trigonal ordered Hf1.5Zr0.5BiP (P3m1, #156)
functional: hybrid DFT (HSE06)
computed band-gap energy: 0.00 eV